DFT results

Task: estimate the PBEsol, harmonic result for Mg₂PdPt (No. 139).
Answer: lowest non-acoustic phonon frequency at Γ using the PBEsol functional (negative values denote imaginary modes) 113 cm⁻¹, highest Γ-point phonon frequency without LO-TO splitting (PBEsol) 329 cm⁻¹, PBEsol frequency of the softest cell-doubling mode (negative values denote imaginary modes) 55 cm⁻¹, PBEsol frequency of the most unstable phonon mode (negative, or 0 if no mode is unstable) 0 cm⁻¹, highest phonon frequency calculated with PBEsol 354 cm⁻¹ and ⟨ω_ph⟩ from PBEsol 188 cm⁻¹

Task: estimate the r2SCAN result for RhPb₂ (No. 139).
Answer: net magnetization 0.1 Bohr magnetons per atom